Calculations on S at the Σ19 (116)[1-10] symmetric tilt grain boundary in bcc Mo (interstitial, 3.27 solute atoms per nm²) with LAK + Landauer transport (remark: the same calculation in r2SCAN missed its lab check on pure metals' clean boundaries; the solute changed the boundary's structure; may not be converged) yield a specific resistance added to the clean boundary's of 0.329 fΩ m², a specific resistance of 1.23 fΩ m², a mean electron reflection probability of 59.4 % and a Landauer conductance per area of 0.4847 ×10¹⁵ S/m².
Calculations on aluminum at a Σ7 (321)[-111] symmetrical tilt grain boundary in face-centered cubic copper (substitutional at Cu site, 1.05 solute atoms/nm²) with r²SCAN + Landauer transport (remark: this method missed its lab check on pure metals' clean boundaries; may not be converged) yield a specific resistance added to the clean boundary's of -0.005 fΩ m², a specific resistance of 0.152 fΩ m², a mean electron reflection probability of 14.8 % and a Landauer conductance per area of 0.9753 ×10¹⁵ S/m².
Calculations on the hcp Ru (11-24)[1-100] symmetrical tilt grain boundary containing H (at interstitial sites, 1.55 atoms nm⁻² of solute) with r²SCAN + Landauer transport (remark: this method missed its lab check on pure metals' clean boundaries; may not be converged) yield a specific resistance added to the clean boundary's of -0.024 fΩ m², a specific resistance of 0.719 fΩ m², a mean electron reflection probability of 55.9 % and a Landauer conductance per area of 0.7775 ×10¹⁵ S/m².
With PBEsol + Landauer transport, we obtain for an interstitial C atom at the (210) boundary of a Σ5 [001] symmetric tilt bicrystal of CsCl-type RuAl (GB solute coverage = 2.51 atoms nm⁻²) (remark: the same calculation in r2SCAN missed its lab check on pure metals' clean boundaries; may not be converged) a specific resistance added to the clean boundary's of 0.1 fΩ m², a specific resistance of 1.80 fΩ m², a mean electron reflection probability of 70.7 % and a Landauer conductance per area of 0.3926 ×10¹⁵ S/m².